Calculated properties

reaction Sc(Me-amd)3* → Sc(CH3NC(CH3)NCH2)(Me-amd)2* + H* on Al/Sc-terminated Al3Sc(111) precovered with 3.4 C2H5 per nm², 2.03 nm² cell, Me-amd: N,N'-dimethylacetamidinate; harmonic transition-state theory on RPBE//rev-vdW-DF2 (remark: may be too fast, as any rise to the separated fragments isn't counted); log10(reaction probability per collision from the gas) at 300 °C, site blocking by the layer ignored: -43.0
RuSi [Pm-3m, #221], Cd solute, rich limits set by the pure elements or spontaneous vacancies, ignoring other compounds; PBEsol on r2SCAN geometries (remark: the same calculation in r2SCAN missed its lab check; may not be converged with the cell's size; this route is in doubt); equilibrium activation energy for diffusion by the Ru vacancy mechanism, relative to its most stable site (Ru-rich limit): 7.73 eV; equilibrium activation energy Q for diffusion via Si vacancies in the Ru-rich limit, measured from its lowest-energy site: 2.37 eV; equilibrium activation energy Q for diffusion via Ru vacancies in the Si-rich limit, measured from its lowest-energy site: 4.97 eV; equilibrium activation energy for diffusion by the Si vacancy mechanism, relative to its most stable site (Si-rich limit): 3.29 eV
the reaction Si3H8* → SiH3SiH2SiH2* + H* on Ni/Si-terminated NiSi(111) precovered with 1.9 dmap per nm², 1.54 nm² cell, dmap: 1-dimethylamino-2-propoxide; rev-vdW-DF2 (remark: not checked against measurements; an adsorbed state may be short-lived; it may split as it lands; the layer rearranges into a lower form than its reference; the layer has a lower arrangement that the search missed); ΔE of reaction with adsorbates at infinite separation: -1.16 eV
a-SiO2 terminated by OH at an areal density of 4.1 nm⁻², band of the Si-O stretch of OH bonded to Si (mixed with the bend of OH bonded to Si; motion of the slab's own bonds; the higher in wavenumber of 2 such; 2 modes per cell) at the reacting site after the step O-H* + Si(nPr)(OMe)3 → O-Si(OMe)3* + C3H8, 1.5 nm² cell; r2SCAN+rVV10 (remark: not checked against measurements; one small patch, and a learned potential made the glass; the product may have lower forms); infrared intensity I⊥ (per cell, field perpendicular to the surface plane): 110 km/mol
(10-10) face of GaN with one F adsorbed on each topmost Ga site and one H on each topmost N site, etch step *Ga + *NH + HF(g) + H2O(g) → *Ga-F + *NH-H + H2O(g) (HF splitting its H-F bond over Ga and NH, with H2O as the proton's relay), 0.99 nm² cell; r2SCAN+rVV10 (remark: the product has a lower form); theoretical gap between the highest occupied and lowest unoccupied levels of the thin slab, surface states included, after the step and loss of any gaseous product: 2.90 eV
C-doped tetragonal (P42/nmc) ZrO2 with C on 3.12% of anion sites and charge-compensating O vacancies on 3.12% of O sites, stress-free, Zr32C2O60 cell; HSE06 on r2SCAN+rVV10 geometries (remark: not checked against measurements); theoretical bandgap (counting any defect levels): 3.78 eV
H interstitial near where Al2O3 meets the (110) face of In0.5Ga0.5As, 0.1 Å into the In0.5Ga0.5As from interface 2, the lower (110) face of In0.5Ga0.5As against Al2O3, bonded to 1 As at charge +1, bonded to 1 Ga at charge -1; TASK (remark: one site in one model; one charge is only metastable; the same calculation in HSE06 missed its lab check); Fermi level position above the In0.5Ga0.5As VBM where the stable charge state changes between 0 and -1: -0.09 eV
Pca2₁ Hf0.5Zr0.5O2 with 3.12% Ba on cation sites, compensated by vacancies on 1.56% of O sites, clamped to the polar phase's (111) plane at -1% biaxial strain, in its own lowest orientation, one quasi-random Zr16Hf15BaO63 cell; r2SCAN+rVV10 (remark: not checked against measurements); shortest pseudocubic lattice parameter: 5.025 Å; intermediate-length cell edge in the pseudocubic setting: 5.069 Å; longest edge of the pseudocubic cell: 5.247 Å
Si at the Ge site of monolayer GeS in its puckered, phosphorene-type phase (free-standing); dielectric-dependent range-separated hybrid r2SCAN (remark: a charge is only barely stable); stable charge state at midgap Fermi level: 0.00 e; most positive thermodynamically stable charge: 1 e; most negative thermodynamically stable charge: -2 e
clean CoO(100) slab, top Co atom (originally bonded to 5 O) carrying 1 hfac (the surface has 1 H on its O atoms), 1.42 nm² cell; r2SCAN+rVV10; distance the Co atom is displaced outwards: 0.10 Å
4-layer stack of MoSi2N4 in AbBcBbA BcCaCcB CaAbAaC BcCaCcB stacking, sites lettered from the bottom, anions in capitals; r2SCAN+rVV10 (remark: not checked against measurements); theoretical bandgap: 1.63 eV
reaction Al(N(CH3)2)(hfac)* → Al(N(CH3)2)* + hfac* on Al/Cu-terminated θ-CuAl2(101), hfac: hexafluoroacetylacetonate; harmonic transition-state theory on r2SCAN+rVV10//rev-vdW-DF2 (remark: the same calculation in rev-vdW-DF2 missed its lab check on barriers; the surface itself rearranges; a much lower path may exist; DFT didn't follow the whole path); log10 k_fwd (s⁻¹) at 200 °C: -4.8; log10 k_fwd (s⁻¹) at 300 °C: -1.4; log10 k_fwd (s⁻¹) at 400 °C: 1.0; log10 of the reverse rate constant in s⁻¹ at 300 °C, per site at unit coverages: 7.6
O interstitial near the Al2O3/4H-SiC(0001) interface, 0.4 Å into the amorphous Al2O3 from interface 2, the C face, (000-1), of 4H-SiC against Al2O3, bonded to 1 C + 2 Si at charge +2, bonded to 1 Al + 1 C at charge -2; hybrid DFT (HSE06) (remark: one site in one model; a metastable level; includes a wider rearrangement of the stack; involves a charge that breaks a bond of the interface's own; not converged with the cell's size; this method missed its lab check); (-1/-2) charge transition level above the VBM of amorphous Al2O3: 2.90 eV; thermodynamic transition level (-1/-2), energy below the conduction band minimum of amorphous Al2O3: 2.54 eV
the reaction CoCp2* → Co(Cp)* + (Cp)* on Co/Si-terminated CoSi(100) precovered with 10.2 H per nm², 1.56 nm² cell; harmonic transition-state theory on rev-vdW-DF2 (remark: this method missed its lab check on clean surfaces' barriers; a lower path may have been missed; DFT didn't follow the whole path; may be too fast, as any rise to the separated fragments isn't counted); log10(reaction probability per collision from the gas) at 300 °C, site blocking by the layer ignored: -8.1
clean GaAs(001)-c(4×4)β, strained by +3.0% in its plane, neutral C atom on As's site, 1.35 nm² cell; RPBE//r2SCAN+rVV10 (remark: r2SCAN+rVV10 missed its lab check; may include the trapping of the dopant's carrier); layer-8-to-surface segregation energy, negative if favored: 0.02 eV; segregation energy from the eighth atomic layer to the second atomic layer (a fourfold site next to two anions) (negative if favourable): -0.16 eV; segregation energy from the eighth atomic layer to the second atomic layer (a threefold site next to one anion) (negative if favourable): -0.11 eV; 8th-to-4th-layer segregation energy (negative if favourable): -0.49 eV; segregation energy to the sixth atomic layer, referenced to the eighth layer (negative if favorable): -0.03 eV
excess Ni atom in non-crystalline GeSe, mean over cells' lowest sites; PBEsol on r2SCAN geometries (remark: not checked against measurements; a learned potential made the glass; charge or spin leaves the guest in some cells; inside a band); (3+/2+) CTL above the VBM: -0.30 eV